DFT results

crystal  space group  case  functional  remark  result  measured
TlPbBr3  Pm-3m  -  DFT-PBEsol  doubtful  mean electronic relative permittivity 4.827; long-wavelength refractive index (mean over directions) 2.197  -
rock-salt MgS  Fm-3m  -  PBEsol+D3(BJ)-ATM  -  mean electronic relative permittivity 5.536; long-wavelength refractive index (mean over directions) 2.353; birefringence (extraordinary less ordinary index) 0.000  electronic permittivity 5.11 (rock-salt), refractive index 2.271 (B1, at 589 nm)
BaAlSiH  P3m1  under biaxial strain of -0.5% in the (0001) plane  DFT-PBE  doubtful  mean electronic relative permittivity 14.05; long-wavelength refractive index (mean over directions) 3.748  -
MgCd2Te3  P3m1  under biaxial strain of +1% in the (0001) plane  DFT-PBEsol  doubtful  mean electronic relative permittivity 7.826  -
SnGeO4  Pnc2  -  DFT-PBE  doubtful  mean electronic relative permittivity 5.075; long-wavelength refractive index (mean over directions) 2.253  -
wurtzite magnesium telluride  -  under biaxial strain of -0.5% in the (0001) plane  DFT-PBEsol  -  mean electronic relative permittivity 5.567; long-wavelength refractive index (mean over directions) 2.360; birefringence (extraordinary less ordinary index) 0.027  -
Zn5S2Se2Te  I-4m2  +1% uniaxial deformation along [001]  DFT-PBEsol  doubtful  mean electronic relative permittivity 7.427; long-wavelength refractive index (mean over directions) 2.725  -
copper(I) bromide-IV  P4/nmm  -  PBE+D4  doubtful  mean electronic relative permittivity 5.596; long-wavelength refractive index (mean over directions) 2.365  CuBr (F-43m): refractive index 2.12 (printed as n_e); CuBr (zincblende, F-43m): electronic permittivity 4.08
Ba2PCl  R-3m  +1.5% uniaxial deformation along [1-100]  DFT (LDA)  doubtful  mean electronic relative permittivity 6.497; long-wavelength refractive index (mean over directions) 2.549  -
NaMgAs  P4/nmm  -0.5% uniaxial strain along [100]  DFT-PBEsol  doubtful  mean electronic relative permittivity 8.227; long-wavelength refractive index (mean over directions) 2.868  -
H4AsF  P6_3mc  -  DFT-PBEsol  -  mean electronic relative permittivity 1.648; long-wavelength refractive index (mean over directions) 1.284; birefringence (extraordinary less ordinary index) 0.084  -
Ba3ZrSn2O9  P4/mmm  +2.4% biaxial strain in (001), no Poisson relaxation  DFT-PBE  doubtful  mean electronic relative permittivity 5.094; long-wavelength refractive index (mean over directions) 2.257  -
CuAu-ordered GaAlAs2  -  +2% biaxial strain in (001), no Poisson relaxation  DFT-PBE  doubtful  mean electronic relative permittivity 13.75; long-wavelength refractive index (mean over directions) 3.708  -
ScInGaN3  P3m1  +1.5% uniaxial deformation along [1-100]  DFT-PBE  doubtful  mean electronic relative permittivity 7.591; long-wavelength refractive index (mean over directions) 2.755  -
cubic aluminum nitride  F-43m  -  DFT-PBEsol  -  mean electronic relative permittivity 4.638; long-wavelength refractive index (mean over directions) 2.154; birefringence (extraordinary less ordinary index) 0.000  electronic permittivity 4.2 (zinc blende); AlN (P63mc): refractive index 2.15 (infrared)
GaAl2As3  I-4m2  +1% biaxial strain in the (001) plane  DFT-PBE  doubtful  mean electronic relative permittivity 11.26  -